an In dangling bond (backed by two P and one O) with added H near the interface of Al2O3 on In-terminated InP(001), 0.3 Å into the InP from interface 2, the lower cation-terminated (001) face of InP against Al2O3 by r2SCAN meta-GGA (remark: one site in one model; the defect moves or rebonds away from this site; a lower structure may be missing; not checked against measurements) → H trapping energy relative to the H interstitial 9.1 Å into InP (positive = bound), EF at the gap center of InP 0.53 eV, energy gained by moving H from an interstitial site 9.1 Å into InP to the bound site, EF at the conduction-band edge of InP 1.50 eV